DFT results

At the r2SCAN level, Ba3Rh2H12 (space group P-3m1) shows a minimum Rh–H interatomic distance of 1.64 Å and a minimum Ba–H interatomic distance of 2.74 Å.